{"formula": "intermetallic ThNiSn(101)", "sg": "Pnma, #62", "xc": "DFT (r2SCAN)", "adsorption energy of undissociated CH₄ with the run's XC functional [eV]": -0.23, "dissociative adsorption energy of CH₄ (adjacent fragments) with the functional used in this run [eV]": -0.31}